With ωB97M-V//ωB97X-D3(BJ), we obtain for the gas-phase dissociative electron attachment e⁻ + thiophene → C4H3S (SMILES [c]1ccsc1) + H⁻ (remark: not checked against measurements) a minimum energy thermochemically required for the reaction at 0 K of 4.21 eV.
With LAK on r²SCAN geometries, we obtain for an O atom (bonded to 2 In and 1 Ga; 3.54 Å from the defect) at interstitial H (charge -1; as a hydroxyl; nearest metals In at 2.4 Å, In at 2.7 Å, In at 2.7 Å, In at 2.8 Å and In at 3.0 Å) in amorphous indium gallium oxide with an atomic In:Ga ratio of 1:2 (remark: such values missed their lab check; a learned potential made the glass; it may ionize in a larger cell; metals trap two of the electrons, and in HSE06 such forms are almost never as stable as charge +1; includes a lasting rearrangement of the glass) a C_Q(¹⁷O) of -5.28 MHz.
With rev-vdW-DF2//r²SCAN+rVV10, we obtain for the reaction BH3(g) → BH2* + H* (dissociative adsorption) at the two atoms of the upper terrace's last dimer (bare Si and bare Si) on clean Si(001)-2×1 with rebonded SB steps (4.73 nm² cell) (remark: r2SCAN+rVV10 missed its lab check on barriers; the steps were kept buckled, though a level form with spins is lower in some methods) a transition-state energy relative to the adsorbed state of 0.09 eV, a transition-state energy relative to the separated reactants of -1.81 eV and a reverse barrier height E$_{b}$,rev of 0.03 eV.
With HISS, we obtain for F-doped amorphous Ga-Zn-O (one F_O, Ga:Zn = 5:1) (at the oxygen site whose three bonds to gallium measured 1.83, 1.84 and 1.92 Å before defect formation) (remark: a learned potential made the glass; not checked against measurements; one site in one model) a reaction energy E$_{r}$ for occupying the vacant O site from ½F$_{2}$ (charge state going from 0 to +1, electron chemical potential at the CBM, negative if downhill) of -2.25 eV and a reaction energy E$_{r}$ for occupying the vacant O site from ½F$_{2}$ (charge state going from +2 to +1, electron chemical potential at the CBM, negative if downhill) of -5.72 eV.
Calculations on a Ga atom (bonded to 4 O at 1.85 to 1.93 Å) in amorphous In-Ga-Zn oxide (In:Ga:Zn = 2:1:1) (defect-free, quenched sample 4) with HSE06 on r²SCAN geometries (remark: such values missed their lab check; a learned potential made the glass) yield a C_Q (e²qQ/h) of ⁷¹Ga of 15.0 MHz.
With r²SCAN+rVV10, we obtain for the reaction Si-O + H2O → Si-OH + H-O of one molecule with one Si-O bond in amorphous-phase La$_{2}$Si$_{2}$O$_{7}$ (at one 1.6 Å bond picked as typical, with the attacked Si bonded to 4 O, and the leaving O to 1 Si and 2 La at angles of 124° and 134° to the bond, with the molecule beside it, before it reacts) (remark: a learned potential made the glass; other bonds change too) a distance between the attacked Si and the leaving O of 1.60 Å, a r(Si_attacked–O_molecule) of 3.71 Å, a distance of the transferred hydrogen atom from the molecule's oxygen atom of 1.00 Å and a distance of the transferred hydrogen atom from the leaving oxygen atom of 1.68 Å.
Calculations on the electron-induced heterolytic cleavage NHCl → NH⁺ + Cl⁻ in the gas phase with CCSD(T)//ωB97X-D3(BJ) (remark: not checked against measurements; a ground state's spin is unsure; spin-contaminated) yield a minimum energy thermochemically required for the reaction at 0 K of 12.54 eV.
Calculations on the reaction NH3(g) → N(surface) + 3/2 H2(g) on N-adsorbed Cu(111) (θ = 6.1 N/nm², initially adsorbate-free surface) (cell area 0.66 nm²) with RPBE//r²SCAN+rVV10 (remark: r2SCAN+rVV10 missed its lab check; a rebuilt layer, which a real surface needn't reach) yield a coverage-averaged reaction energy, 0 → this coverage of 2.52 eV.
With ωB97X-D3(BJ), we obtain for gaseous NbF5(NH3)⁻ (doublet, anion of: amminepentafluoroniobium) a highest F Hirshfeld spin population of 0.06 and a Hirshfeld spin on the ammonia ligand of 0.03.
Calculations on gaseous ZrCp2Me2⁻ (doublet, anion of: bis(cyclopentadienyl)dimethylzirconium) with ωB97X-D3(BJ) yield a zero-point energy of 6.448 eV.
With r²SCAN + Boltzmann transport with a constant mean free path, we obtain for CuPtAsS$_{2}$ (#36) (r2SCAN-relaxed structure, a < c < b) (remark: not checked against measurements; its Fermi surface is small, so slight doping could change this greatly; it has a gap, or nearly one, in some functional, so may be no metal) a three-axis-averaged transverse orbital Δρ/ρ(0) at Bℓ = 100 T nm (ℓ the mean free path) of 3.1 %, a three-axis-averaged transverse orbital Δρ/ρ(0) at Bℓ = 1000 T nm (ℓ the mean free path) of 220 %, a longitudinal Lorentz-force magnetoresistance Δρ/ρ$_{0}$ (three-axis mean, B × mean free path = 100 T nm) of 0.053 % and a longitudinal Lorentz-force magnetoresistance Δρ/ρ$_{0}$ (three-axis mean, B × mean free path = 1000 T nm) of 0.62 %.
With ωB97M-V//ωB97X-D3(BJ), we obtain for the gas-phase dissociation n-C5H12⁺ → nBu⁺ (rearranged) + CH3 (parent molecule: pentane) (remark: not checked against measurements) a ΔE$_{diss}$(0 K) of 0.72 eV.
With ωB97X-D3(BJ), we obtain for the product complex of the gas-phase oxygen transfer MoCl4 + N2O → MoOCl4 + N2 (triplet) a S − S(separated reactants) at 298 K and 1 bar of -93.0 J/(mol K), a net Hirshfeld charge on the first reactant moiety of 0.24 e and a net spin population (α − β) on the first reactant moiety of 2.04.
With HSE06 ΔSCF on r²SCAN+rVV10 geometries, we obtain for an N atom (bonded to 2 C and Hf) of intact adsorbed Hf(NEtMe)4 on hydroxylated ($\bar{1}$11) surface of monoclinic HfO$_{2}$ with 2.3 terminal and 2.3 bridging OH groups per nm² (areal coverage of 0.76 per square nanometer) (remark: its lab check passed, but had no case like this) a N 1s BE (vs. E$_{vac}$ of the adsorbate-free surface, one-point calibration to experiment) of 402.34 eV.
With RPBE on r²SCAN+rVV10 geometries, we obtain for single V atom on a pristine 2D GaSe sheet, one monolayer thick and freestanding (remark: not checked against measurements; the highest hop lies on one face, not in the crossing) an E$_{b}$ for penetration through the sheet, from the most stable site of 1.41 eV.
Calculations on an O atom (neighbours Ga at 1.87 Å (which has 4 O), Ga at 1.91 Å (5 O), Zn at 2.15 Å (4 O), Zn at 2.24 Å (3 O); 3.17 Å from the defect) at an O vacancy (charge 0; the missing O was bonded to 1 Ga and 3 Zn; nearest metals Ga at 1.6 Å, Zn at 1.8 Å, Zn at 1.8 Å, Zn at 3.1 Å and Ga at 3.4 Å) in amorphous InGaZnO$_{4}$ generated with a cooling rate of 3 K/ps (1 eV broadening applied, energy calibrant: measured ZnO peak) with r²SCAN with half a core hole (remark: not checked against measurements; a learned potential made the glass) yield an oxygen K-edge photoabsorption cross section at peak 1 of 3 of 1.39 Mb, a X-ray absorption cross-section σ at the 2nd of 3 O K-edge peaks of 1.47 Mb and an O K-edge absorption cross section at the 3rd of 3 peaks of 0.44 Mb.